{"compound": "clean RuAl(110) surface", "system": "surface Ru atom (bonded to 6 Al and 4 Ru, and to O and Ru of the adsorbate; 0.1 Å below the adsorbate-free surface's top heavy atom; one of 2 alike) beside reacted RuO4 (split into O2Ru (on Al and Ru) and 2 × O (on Al and Ru)), surface concentration Γ = 1.00 nm⁻²", "method": "PBEsol ΔSCF on r2SCAN+rVV10 geometries", "remark": "its lab check passed, but had no case like this; other products may be lower", "Ru 3d5/2 CLS relative to the substrate component [eV]": 0.33}